DFT results

We ran HSE06 hybrid DFT on a tungsten-on-nitrogen antisite defect in ScWN3 (P2_1/m) (reduced coordinates (0.78, 0.25, 0.76), position 2e) (remark: further charges may be stable) and found that its ε(0/+1) − Ev is 1.99 eV and its Ec − ε(0/+1) is 0.59 eV.
When a titanium-on-magnesium antisite defect in MgTi2O2(PO4)2 (P2_1/c) is calculated with DD-RSH-CAM (remark: further charges may be stable), the ε(+1/+2) − Ev is 3.38 eV, the Ec − ε(+1/+2) is 3.76 eV, the ε(0/+1) − Ev is 6.44 eV and the Ec − ε(0/+1) is 0.70 eV.
We ran r2SCAN+rVV10 with HSE06 band edges on Se vacancy in Mg5Te4Se (P3m1) (site 1b at 1/3 2/3 0.02) and found that its ε(0/+2) − Ev is 1.53 eV and its Ec − ε(0/+2) is 1.18 eV.
When arsenic-site selenium in InAsS3 (Cmc2_1) is calculated with HSE06 hybrid DFT (remark: further charges may be stable), the ε(-1/+1) − Ev is 0.63 eV and the Ec − ε(-1/+1) is 0.87 eV.
When interstitial N in Ge3N4 (P31c) is calculated with HSE06 hybrid DFT (remark: further charges may be stable), the ε(+1/+3) − Ev is 0.97 eV, the Ec − ε(+1/+3) is 2.82 eV, the ε(-1/+1) − Ev is 2.43 eV, the Ec − ε(-1/+1) is 1.37 eV, the ε(-3/-1) − Ev is 3.38 eV and the Ec − ε(-3/-1) is 0.41 eV.
We ran DD-RSH-CAM on V on C's site in 4H-SiC (P63mc) (site 2a at 0 0 0.19) and found that its ε(+1/+2) − Ev is 1.36 eV, its Ec − ε(+1/+2) is 2.00 eV, its ε(0/+1) − Ev is 2.04 eV and its Ec − ε(0/+1) is 1.32 eV. In the lab, SiC (4H, P63mc) shows a defect level above the valence band of 1.4 eV (for V, donor) and a defect level below the conduction band of 1.42 eV (for V, donor, V5+/V4+, Hall effect).
We ran HSE06 hybrid DFT on a vacancy in diamond (C) and found that its ε(+1/+2) − Ev is 0.39 eV, its Ec − ε(+1/+2) is 4.92 eV, its ε(0/+1) − Ev is 0.98 eV, its Ec − ε(0/+1) is 4.32 eV, its ε(-1/0) − Ev is 2.06 eV and its Ec − ε(-1/0) is 3.25 eV.
When arsenic-site sulfur in PtAs2 (Pa-3) is calculated with HSE06 hybrid DFT (remark: further charges may be stable), the ε(0/+1) − Ev is 0.61 eV and the Ec − ε(0/+1) is 0.00 eV.
We ran DD-RSH-CAM on a phosphorus-on-sulfur antisite defect in CdGaPS (R3m) (remark: further charges may be stable) and found that its ε(0/+1) − Ev is 0.23 eV, its Ec − ε(0/+1) is 2.14 eV, its ε(-1/0) − Ev is 0.69 eV and its Ec − ε(-1/0) is 1.68 eV.
When fluorine-site chlorine in Ge3F8 (P2_1/c) (reduced coordinates (0.02, 0.56, 0.36), position 4e) is calculated with HSE06 hybrid DFT, the ε(0/+2) − Ev is 1.70 eV, the Ec − ε(0/+2) is 4.18 eV, the ε(-2/0) − Ev is 3.63 eV and the Ec − ε(-2/0) is 2.25 eV.
When a selenium monovacancy in Sr2Si2Se5 (P2_1/c) (reduced coordinates (0.09, 0.08, 0.94), position 4e) is calculated with DD-RSH-CAM (remark: further charges may be stable), the ε(0/+2) − Ev is 1.03 eV, the Ec − ε(0/+2) is 2.23 eV, the ε(-2/0) − Ev is 2.71 eV and the Ec − ε(-2/0) is 0.55 eV.
When silicon-site platinum in quartz (SiO2) (P3_221) is calculated with r2SCAN with HSE06 band edges, the ε(-2/-1) − Ev is 5.50 eV, the Ec − ε(-2/-1) is 2.28 eV, the ε(-3/-2) − Ev is 7.70 eV and the Ec − ε(-3/-2) is 0.08 eV.
When zinc-site lithium in brannerite-type ZnV2O6 (C2/m) is calculated with HSE06 hybrid DFT, the ε(+2/+3) − Ev is 0.02 eV and the Ec − ε(+2/+3) is 3.80 eV.
We ran HSE06 hybrid DFT on oxygen-site nitrogen in YAlO3 perovskite (8d site (0.21, 0.54, 0.71)) (remark: further charges may be stable) and found that its ε(0/+3) − Ev is 1.50 eV, its Ec − ε(0/+3) is 5.93 eV, its ε(-1/0) − Ev is 2.36 eV and its Ec − ε(-1/0) is 5.07 eV.
When interstitial lithium in Te (R-3) is calculated with r2SCAN+rVV10 with HSE06 band edges, the ε(0/+1) − Ev is 0.89 eV and the Ec − ε(0/+1) is 0.00 eV.
When Ti vacancy in Ba2TiO4 (P21/c) is calculated with HSE06 hybrid DFT, the ε(+3/+4) − Ev is 0.44 eV, the Ec − ε(+3/+4) is 5.32 eV, the ε(+2/+3) − Ev is 0.68 eV, the Ec − ε(+2/+3) is 5.09 eV, the ε(+1/+2) − Ev is 1.61 eV and the Ec − ε(+1/+2) is 4.16 eV.
When an oxygen monovacancy in Cd3O2S (Cc) (site 4a: 0.41 0.26 0.64) is calculated with r2SCAN with HSE06 band edges (remark: further charges may be stable), the ε(0/+2) − Ev is 1.08 eV and the Ec − ε(0/+2) is 0.06 eV.
We ran r2SCAN with HSE06 band edges on germanium-site boron in LiCa7Ge3H3 (Pnma) (4c (0.39, 0.25, 0.42)) and found that its ε(-1/0) − Ev is 0.72 eV and its Ec − ε(-1/0) is 0.52 eV.
We ran HSE06 hybrid DFT on Si on Al's site in InAl2As3 (Cc) (site 4a at 0.0 0.42 1) and found that its ε(0/+1) − Ev is 2.02 eV and its Ec − ε(0/+1) is 0.01 eV.
When a nitrogen-on-gallium antisite defect in ScGa3N4 (Cm) (site 2a: 0.5 0 0.49) is calculated with HSE06 hybrid DFT (remark: further charges may be stable), the ε(+1/+2) − Ev is 1.36 eV, the Ec − ε(+1/+2) is 2.03 eV, the ε(0/+1) − Ev is 1.64 eV, the Ec − ε(0/+1) is 1.74 eV, the ε(-1/0) − Ev is 2.42 eV and the Ec − ε(-1/0) is 0.97 eV.
We ran r2SCAN meta-GGA on the hydrogen–boron complex (H_i–B_Si) in zinc-blende SiGe (F-43m) (ordered alloy phase) (remark: B_Si–H_i(0) can rearrange into a lower defect; B_Si–H_i(-2) can rearrange into a lower defect; at or just beyond a band edge in HSE06) and found that its ε(-2/0) − Ev is 0.89 eV.
When Sb on Te's site in Te2SO7 (Pmn21) is calculated with HSE06 hybrid DFT (remark: The perfect crystal gains by a distortion that a defect or a carrier set off in another calculation, so it is probably unstable at 0 K, and these numbers are for the undistorted form), the ε(-1/+1) − Ev is 1.81 eV and the Ec − ε(-1/+1) is 2.64 eV.
When Zn on Li's site in Li2O (Fm-3m) is calculated with r2SCAN with HSE06 band edges, the ε(0/+1) − Ev is 5.57 eV, the Ec − ε(0/+1) is 1.09 eV, the ε(-1/0) − Ev is 5.92 eV and the Ec − ε(-1/0) is 0.73 eV.
We ran HSE06 hybrid DFT on bismuth-site tin in BiCuO2 (P2_1/m) and found that its ε(0/+1) − Ev is 1.22 eV, its Ec − ε(0/+1) is 0.61 eV, its ε(-1/0) − Ev is 1.27 eV and its Ec − ε(-1/0) is 0.56 eV.
When interstitial hydrogen in PbCl2-type BaF2 is calculated with r2SCAN with HSE06 band edges, the ε(-1/+1) − Ev is 5.87 eV and the Ec − ε(-1/+1) is 3.25 eV.
When lanthanum-site magnesium in rhombohedral LaAlO3 is calculated with DD-RSH-CAM (remark: further charges may be stable), the ε(-1/+1) − Ev is 1.45 eV and the Ec − ε(-1/+1) is 5.02 eV.
When a potassium-on-tin antisite defect in K3PaSn2S6 (C2/m) is calculated with HSE06 hybrid DFT, the ε(-1/0) − Ev is 0.02 eV and the Ec − ε(-1/0) is 2.04 eV.
We ran r2SCAN with HSE06 band edges on sulfur-site nitrogen in CuBS2 (I-42d) (remark: further charges may be stable) and found that its ε(-1/0) − Ev is 0.39 eV and its Ec − ε(-1/0) is 2.37 eV.
When aluminum-site yttrium in wurtzite AlN is calculated with HSE06 hybrid DFT, the ε(0/+1) − Ev is 0.12 eV and the Ec − ε(0/+1) is 5.48 eV.
When sulfur-site nitrogen in CuInSiS4 (I-4) is calculated with HSE06 hybrid DFT, the ε(-1/0) − Ev is 1.04 eV and the Ec − ε(-1/0) is 1.68 eV.
When oxygen-site nitrogen in LaAgOTe (P4/nmm) is calculated with DD-RSH-CAM, the ε(-1/0) − Ev is 0.03 eV and the Ec − ε(-1/0) is 2.67 eV.
We ran HSE06 hybrid DFT on silver-site praseodymium in AgGaGeS4 (I-4) (remark: 4f levels left out) and found that its ε(0/+2) − Ev is 1.60 eV, its Ec − ε(0/+2) is 1.47 eV, its ε(-2/0) − Ev is 2.61 eV and its Ec − ε(-2/0) is 0.46 eV.